At the r²SCAN level, WMo4Cr (space group P4/mmm) shows a main component Vzz of the EFG tensor at W of 1.65 ×10²¹ V/m², a quadrupole asymmetry parameter for tungsten of 0.00, a main component Vzz of the EFG tensor at Cr of -1.75 ×10²¹ V/m², a quadrupole asymmetry parameter for chromium of 0.00, a Cr quadrupolar coupling magnitude of 6.33 MHz and a highest NQR transition frequency for Cr of 3.17 MHz. At the r2SCAN+rVV10 level, orthorhombic Bi4Ag4Ba3 (space group Immm, #71) shows an average interband ε₂ between 800 and 2500 nm of 9.7.